Crystal & Symmetry & Method & Fermi-level DOS including spin-orbit effects [per eV per atom] \\
\hline
Au3 Mo1 Pd12 & P4/mmm, #123 & r²SCAN & 0.92 \\
YAuIn2 & Cmcm & r²SCAN & 0.41 \\
As4 Hf2 Ni2 Pd2 Ti1 & Pm, #6 & r²SCAN & 0.18 \\
La3Pd4Sn4 & Immm & r²SCAN & 0.56 \\